Simulation summary

We ran r2SCAN+D4 on CdHg2BrF5 (P3m1, trigonal) and found that its formation energy per atom is -1.69 eV/atom.
When Sn2RhSr (Cmcm, orthorhombic) is calculated with r²SCAN, the net magnetic moment μ is 0.00 μB per atom.
We ran HSE06 on Mg2ZnF6 (P321) and found that its calculated E_g (direct) is 8.08 eV.
We ran PBEsol on AlSrSi (P-6m2, hexagonal) and found that its smallest principal value of the phonon-limited resistivity tensor at 300 K is 36.64 μΩ cm, its electrical resistivity anisotropy ratio (max/min) is 2.74, its ρ_ph(77 K) from Ziman's resistivity formula is 8.63 μΩ cm, its phonon-limited (1/ρ)(dρ/dT) at T = 300 K is 0.36 % per K, its Drude relaxation time at 300 K is 6.4 fs and its plasma frequency (PBEsol) is 4.04 eV.
When Tc4W3Zr (Im-3m, cubic) is calculated with PBEsol, the calculated bandgap energy is 0.00 eV.
When NaLi2PdPt2 (P4/mmm) is calculated with r²SCAN, the calculated bandgap energy is 0.00 eV.
When RbTlSb2Te4 (R-3m) is calculated with HSE06, the average volume per atom is 35.6 A^3/atom.
We ran r²SCAN on antimony oxychloride (SbOCl) (Pnma, orthorhombic) and found that its calculated E_g (direct) is 3.12 eV.